Computed values

r2SCAN meta-GGA run on Hf5GaSb3 [#193] finished: mean atomic volume = 20.4 Å³ per atom
r2SCAN meta-GGA run on Nb6GaSn [#38] finished: imaginary part of the dielectric constant due to interband transitions at 3 eV = 21, imaginary part of the dielectric constant due to interband transitions at 5 eV = 12